First-principles data

r2SCAN+D4 run on monoclinic HgZn6S5Se2 (space group Cm), As_S center (site 1 of 5), 1 in 15 finished: calculated widest gap near the Fermi level = 0.995 eV, calculated gap between filled and empty levels = 0.000 eV
DD-RSH-CAM run on KHO (space group P21/c), Rb substituting for K, 1 in 24 (remark: doubtful: the cells may differ in a second way, such as a distortion that only some of them made, so their differences needn't come from the stated change) finished: calculated widest gap near the Fermi level = 8.449 eV, calculated gap between filled and empty levels = 8.449 eV
HSE06 run on rhombohedral CsInF3 (space group R-3) finished: calculated widest gap near the Fermi level = 4.059 eV, calculated gap between filled and empty levels = 4.059 eV
HISS run on Fr4TlF5 (space group I4), Cl substituting for F (5-fold site), 1 in 15 finished: calculated widest gap near the Fermi level = 5.966 eV, calculated gap between filled and empty levels = 5.966 eV